When the indium gallium nitride InGaN2 (No. 156) (+1.5% axial strain along [1-100] at fixed cross-section) is calculated with PBEsol (remark: without LO-TO splitting), the top optical phonon is 634 cm⁻¹.